Formula  Case  Theory  Remark  Result
amorphous oxide with a metal composition of In:Ga:Zn = 3:2:1  O atom (bonded to 2 In and 2 Ga; 3.08 Å from the defect) at an O vacancy holding one H (charge +1; as H on metal; the missing O was bonded to 1 In, 1 Ga and 1 Zn; nearest metals Ga at 1.8 Å, Zn at 1.9 Å, In at 2.3 Å, Ga at 3.2 Å and Ga at 3.5 Å)  LAK on r²SCAN geometries  such values missed their lab check; a learned potential made the glass  oxygen-17 quadrupolar coupling C_Q 2.39 MHz
amorphous oxide with a metal composition of In:Ga:Zn = 2:3:1  O atom (bonded to 2 In and 1 Zn; to 3 In without the defect; 1.66 Å from the defect) at interstitial H (charge -1; as a hydroxyl; nearest metals Zn at 2.2 Å, In at 2.4 Å, In at 2.6 Å, In at 2.8 Å and Ga at 3.3 Å)  LAK on r²SCAN geometries  such values missed their lab check; a learned potential made the glass; metals trap two of the electrons, and in HSE06 such forms are almost never as stable as charge +1  oxygen-17 quadrupolar coupling C_Q 4.09 MHz
amorphous indium zinc oxide with an atomic In:Zn ratio of 2:1  O atom (bonded to 2 In and 2 Zn at 1.92 to 2.50 Å), defect-free, quenched sample 5  HSE06 on r²SCAN geometries  such values missed their lab check; a learned potential made the glass  oxygen-17 quadrupolar coupling C_Q -2.52 MHz
amorphous oxide with a metal composition of In:Ga:Zn = 1:4:1  O atom (bonded to 2 Ga and 1 Zn at 1.85 to 1.99 Å), defect-free, quenched sample 8  r²SCAN  such values missed their lab check; a learned potential made the glass  oxygen-17 quadrupolar coupling C_Q 5.62 MHz; η (EFG) 0.72
amorphous oxide with a metal composition of In:Ga:Zn = 2:1:3  O atom (bonded to 2 In and 2 Zn at 1.97 to 2.28 Å), defect-free, quenched sample 6  HSE06 on r²SCAN geometries  such values missed their lab check; a learned potential made the glass  oxygen-17 quadrupolar coupling C_Q 2.59 MHz
amorphous In-Ga-Zn oxide (In:Ga:Zn = 3:1:1)  O atom (bonded to 2 In and 1 Ga at 1.82 to 2.20 Å), defect-free, quenched sample 6  HSE06 on r²SCAN geometries  such values missed their lab check; a learned potential made the glass  oxygen-17 quadrupolar coupling C_Q 5.08 MHz
amorphous indium gallium oxide with an atomic In:Ga ratio of 2:1  O atom (bonded to 2 In and 1 Ga at 1.83 to 2.22 Å), defect-free, quenched sample 3  HSE06 on r²SCAN geometries  such values missed their lab check; a learned potential made the glass  oxygen-17 quadrupolar coupling C_Q 5.31 MHz
amorphous Ga2O3 (a-Ga2O3)  O atom (bonded to 3 Ga; 3.19 Å from the defect) at an O vacancy with one H 2.3 Å away (charge -1; as H on metal; the missing O was bonded to 3 Ga; the metals nearest to the vacant site are Ga at 1.0 Å, Ga at 1.7 Å, Ga at 3.0 Å, Ga at 3.5 Å and Ga at 3.6 Å)  LAK on r²SCAN geometries  such values missed their lab check; a learned potential made the glass; metals trap two of the electrons; includes a lasting rearrangement of the glass  oxygen-17 quadrupolar coupling C_Q 5.59 MHz
amorphous Ga-Zn oxide (Ga:Zn = 2:1)  O atom (bonded to 2 Ga and 1 Zn; 3.02 Å from the defect) at interstitial H (charge +1; as a hydroxyl; nearest metals Ga at 2.3 Å, Zn at 2.5 Å, Zn at 2.5 Å, Ga at 2.9 Å and Ga at 3.1 Å)  HSE06 on r²SCAN geometries  such values missed their lab check; a learned potential made the glass  oxygen-17 quadrupolar coupling C_Q 5.44 MHz
amorphous gallium zinc oxide with an atomic Ga:Zn ratio of 1:1  O atom (bonded to 3 Ga at 1.85 to 1.89 Å), defect-free, quenched sample 6  r²SCAN  such values missed their lab check; a learned potential made the glass  oxygen-17 quadrupolar coupling C_Q 6.35 MHz; η (EFG) 0.28
amorphous gallium zinc oxide with an atomic Ga:Zn ratio of 5:1  O atom (bonded to 3 Ga; 2.69 Å from the defect) at an O vacancy holding one H (charge -1; as H on metal; the missing O was bonded to 3 Ga; nearest metals Ga at 1.6 Å, Ga at 2.1 Å, Ga at 2.2 Å, Zn at 3.2 Å and Ga at 3.6 Å)  LAK on r²SCAN geometries  such values missed their lab check; a learned potential made the glass; metals trap two of the electrons  oxygen-17 quadrupolar coupling C_Q 5.78 MHz
a-InGaZnO4 (low density, 4.75 g/cc)  O atom (bonded to 1 In, 1 Ga and 1 Zn; 3.31 Å from the defect) at an O vacancy with one H 4.3 Å away (charge +1; as H on metal; the missing O was bonded to 2 In and 1 Ga; the metals nearest to the vacant site are Ga at 1.9 Å, In at 2.4 Å, In at 2.9 Å, Zn at 3.3 Å and Zn at 4.0 Å)  HSE06 on r²SCAN geometries  such values missed their lab check; a learned potential made the glass  oxygen-17 quadrupolar coupling C_Q 5.94 MHz
amorphous indium gallium oxide with an atomic In:Ga ratio of 3:1  O atom (bonded to 1 In and 2 Ga at 1.80 to 2.09 Å), defect-free, quenched sample 7  HSE06 on r²SCAN geometries  such values missed their lab check; a learned potential made the glass  oxygen-17 quadrupolar coupling C_Q 4.03 MHz
amorphous In-Ga-Zn oxide (In:Ga:Zn = 1:2:1)  O atom (bonded to 1 In, 1 Ga and 1 Zn; 3.10 Å from the defect) at an O vacancy holding one H (charge +1; as H on metal; the missing O was bonded to 2 In, 1 Ga and 1 Zn; nearest metals Zn at 2.0 Å, In at 2.2 Å, In at 2.3 Å, Ga at 2.5 Å and In at 3.3 Å)  HSE06 on r²SCAN geometries  such values missed their lab check; a learned potential made the glass  oxygen-17 quadrupolar coupling C_Q 2.76 MHz
amorphous indium zinc oxide with an atomic In:Zn ratio of 5:1  O atom (bonded to 3 In and 1 Zn at 1.91 to 2.23 Å), defect-free, quenched sample 6  HSE06 on r²SCAN geometries  such values missed their lab check; a learned potential made the glass; the sign means little, as η is near 1  oxygen-17 quadrupolar coupling C_Q 0.81 MHz
amorphous indium gallium oxide with an atomic In:Ga ratio of 1:5  O atom (bonded to 2 Ga; 3.97 Å from the defect) at an O vacancy with two H 4.2 and 7.2 Å away (charge +2; as one H on metal and a hydroxyl; the missing O was bonded to 3 Ga; the metals nearest to the vacant site are Ga at 1.9 Å, Ga at 2.2 Å, Ga at 2.3 Å, Ga at 3.0 Å and Ga at 3.0 Å)  r²SCAN  such values missed their lab check; a learned potential made the glass  oxygen-17 quadrupolar coupling C_Q 5.25 MHz; η (EFG) 0.56
amorphous In-Zn oxide (In:Zn = 1:5)  O atom (bonded to 2 In and 1 Zn; to 2 In and 2 Zn without the defect; 2.43 Å from the defect) at an O vacancy holding two H (charge 0; as two H on metals; the missing O was bonded to 2 In and 2 Zn; nearest metals Zn at 1.9 Å, In at 2.2 Å, In at 2.5 Å, Zn at 2.7 Å and Zn at 3.6 Å)  r²SCAN  such values missed their lab check; a learned potential made the glass  oxygen-17 quadrupolar coupling C_Q 4.54 MHz; η (EFG) 0.10
amorphous indium gallium oxide with an atomic In:Ga ratio of 1:2  O atom (bonded to 3 Ga; 2.88 Å from the defect) at an O vacancy (charge +2; the missing O was bonded to 1 In and 2 Ga; nearest metals Ga at 2.1 Å, In at 2.1 Å, Ga at 2.2 Å, Ga at 2.6 Å and Ga at 3.4 Å)  HSE06 on r²SCAN geometries  such values missed their lab check; a learned potential made the glass  oxygen-17 quadrupolar coupling C_Q 4.51 MHz
amorphous indium zinc oxide with an atomic In:Zn ratio of 1:1  O atom (bonded to 2 In and 2 Zn; 3.97 Å from the defect) at interstitial H (charge -1; as a hydroxyl; nearest metals In at 2.6 Å, Zn at 2.6 Å, In at 2.6 Å, In at 2.9 Å and Zn at 2.9 Å)  LAK on r²SCAN geometries  such values missed their lab check; a learned potential made the glass; metals trap two of the electrons, and in HSE06 such forms are almost never as stable as charge +1; includes a lasting rearrangement of the glass  oxygen-17 quadrupolar coupling C_Q 2.13 MHz
amorphous oxide with a metal composition of In:Ga:Zn = 1:3:6  O atom (bonded to 1 In, 1 Ga and 1 Zn at 1.82 to 2.21 Å), defect-free, quenched sample 6  r²SCAN  such values missed their lab check; a learned potential made the glass  oxygen-17 quadrupolar coupling C_Q 3.63 MHz; η (EFG) 0.37
amorphous indium gallium oxide with an atomic In:Ga ratio of 1:1  O atom (bonded to 4 In at 2.11 to 2.33 Å), defect-free, quenched sample 8  HSE06 on r²SCAN geometries  such values missed their lab check; a learned potential made the glass  oxygen-17 quadrupolar coupling C_Q -1.73 MHz
amorphous In-Zn oxide (In:Zn = 1:2)  O atom (bonded to 2 In and 2 Zn; 3.78 Å from the defect) at interstitial H (charge -1; as a hydroxyl; nearest metals Zn at 2.2 Å, In at 2.5 Å, Zn at 2.5 Å, Zn at 2.6 Å and Zn at 2.7 Å)  HSE06 on r²SCAN geometries  such values missed their lab check; a learned potential made the glass; it may ionize in a larger cell; metals trap two of the electrons, and in HSE06 such forms are almost never as stable as charge +1; includes a lasting rearrangement of the glass; the sign means little, as η is near 1  oxygen-17 quadrupolar coupling C_Q -2.16 MHz
amorphous Ga-Zn oxide (Ga:Zn = 1:5)  O atom (bonded to 5 Zn; to 4 Zn without the defect; 3.26 Å from the defect) at an O vacancy (charge 0; the missing O was bonded to 1 Ga and 3 Zn; nearest metals Zn at 1.5 Å, Zn at 1.6 Å, Zn at 1.6 Å, Ga at 2.6 Å and Zn at 3.2 Å)  LAK on r²SCAN geometries  such values missed their lab check; a learned potential made the glass  oxygen-17 quadrupolar coupling C_Q 1.47 MHz
amorphous oxide with a metal composition of In:Ga:Zn = 10:1:1  O atom (bonded to 3 In and 1 Ga; 3.21 Å from the defect) at an O vacancy (charge +2; the missing O was bonded to 2 In and 1 Ga; nearest metals Ga at 2.1 Å, In at 2.4 Å, In at 2.4 Å, Zn at 2.9 Å and In at 3.5 Å)  HSE06 on r²SCAN geometries  such values missed their lab check; a learned potential made the glass  oxygen-17 quadrupolar coupling C_Q -4.19 MHz
amorphous oxide with a metal composition of In:Ga:Zn = 2:1:2  O atom (bonded to 2 In and 1 Zn at 1.92 to 2.21 Å), defect-free, quenched sample 5  HSE06 on r²SCAN geometries  such values missed their lab check; a learned potential made the glass  oxygen-17 quadrupolar coupling C_Q 2.34 MHz